Computed values

formula & case & functional & remark & energy of the transition state less that on the clean surface, both relative to the gas [eV] \\
\hline
the reaction CH3OH* → CH2OH* + H* on Mo(110) precovered with 4.5 N(CH3)2 per nm² & 1.12 nm² cell & optB88-vdW//rev-vdW-DF2 & the same calculation in rev-vdW-DF2 missed its lab check on clean surfaces' barriers; the layer rearranges into a higher form than its reference, and a lower one may exist; it binds differently on the clean surface & 0.45 \\
CH3OH(ads) → CH2OH(ads) + H(ads) on Ru(0001) with 2.9 nm⁻² of preadsorbed trimethylenemethane & 1.02 nm² cell, tmm: trimethylenemethane & r²SCAN+rVV10//rev-vdW-DF2 & the same calculation in rev-vdW-DF2 missed its lab check on clean surfaces' barriers; it binds differently on the clean surface & 0.58 \\
CO loss from adsorbed Ir(hfac)(CO)2, Ir(hfac)(CO)2* → Ir(hfac)(CO)* + CO*, on Ir(111) at an Zn precoverage of 15.5 nm⁻² & 1.61 nm² cell, hfac: hexafluoroacetylacetonate & rev-vdW-DF2 & this method missed its lab check on clean surfaces' barriers; it binds differently on the clean surface & 2.72 \\